First-principles data

ordered Hf0.5Zr0.5O2 (#7), oxygen–zirconium divacancy, O site, 1 Hf + 2 Zr neighbours at a mean 2.11 Å, net moment 0 μB at charge -2 and 1 μB at charge -3 | HSE06 hybrid DFT (remark: the host also self-traps holes; such energies were too low in their lab check) | E_em for hole capture at q = -3 (vertical, if radiative): 3.86 eV
m-HfO2, complex of tungsten replacing hafnium and interstitial hydrogen, M_tot = 1 μ_B at q = +2, M_tot = 2 μ_B at q = +1, metastable state at q = +1 | r2SCAN meta-GGA (remark: the spin is unsure; the pair isn't bound at some charges; the host also self-traps holes; such energies were too low in their lab check) | E_em for hole capture at q = +1 (vertical, if radiative): 1.71 eV | vertical photoionisation energy for hole release from charge state +2: 3.51 eV